| Crystal | Space group | Functional | Calculated band-gap energy [eV] |
|---|---|---|---|
| KMnF4 | R-3 | r2SCAN meta-GGA | 1.7 |
| TiV8 | I4/mmm, No. 139 | DFT (PBE) | 0.0 |